Calculated properties

a slab model of the orthorhombic Pca21 HfO2 (100) surface (free-standing, 6 cation layers) (polar c direction, nothing adsorbed, each 51 Å² 1×2 cell with 1 O vacancy and 2 Sc in place of Hf, Sc in the second cation plane from the top) was studied in one-shot HSE06 on r2SCAN+rVV10 orbitals and geometries (remark: not checked against measurements), where its solution energy of Sc taking up bixbyite Sc2O3 and giving off monoclinic HfO2 equals 0.483 eV per Sc.